DFT results

- hexagonal intermetallic VZn2 [P6/mmm, No. 191]: DFT (PBEsol) (remark: not the ground state; doubtful) lowest ω_opt(Γ) (< 0 if imaginary) 83.55 cm⁻¹
- tetragonal silver titanium sulfide Ag4TiS4 [I-42m, No. 121]: r2SCAN meta-GGA mh* (harmonic average over directions) 0.955 m_e, maximum phonon frequency at Γ (simulation cell) 393.7 cm⁻¹
- MgTaRh2 [Fm-3m]: DFT (PBEsol) volume per atom 15.0 Å^3/atom
- vacancy-ordered double perovskite cesium hexachloroplumbate(IV): DFT (PBEsol) polycrystalline Poisson's ratio ν (Hill average) 0.273, vL (polycrystal) 2.162 km/s, polycrystalline transverse sound velocity 1.207 km/s, ΘD (elastic) 126.8 K